First-principles data

crystal  space group  system  functional  remark  result
Rh3CuZn4  I4/mmm  (100) facet  the study of adsorption in HSE06+D4 (starting from r2SCAN's structures)  -  E_ads(H) from HSE06+D4 -0.69 eV; ΔE_ads(CH3) at the HSE06-D4 level 0.67 eV; hydrogen adsorption energy minus CH3 adsorption energy from HSE06 with the D4 dispersion correction -1.36 eV
HfZr3N4  Pm-3m  (100) facet  the study of adsorption in HSE06+D4 (starting from r2SCAN's structures)  on one of two sides that nearly tie  E_ads(H) from HSE06+D4 -0.47 eV; E_ads(Cl) from HSE06+D4 -2.56 eV; HSE06-D4 adsorption energy of H relative to that of Cl 2.09 eV
rhombohedral molybdenum diboride  -  (10-14) facet  the study of adsorption in HSE06+D4 (starting from r2SCAN's structures)  -  E_ads(H) from HSE06+D4 -1.07 eV
MgHf5N6  C2/m  (131) facet  the study of adsorption in HSE06+D4 (starting from r2SCAN's structures)  -  E_ads(H) from HSE06+D4 -0.68 eV; E_ads(S) from HSE06+D4 -2.08 eV; HSE06-D4 adsorption energy of H relative to that of S 1.40 eV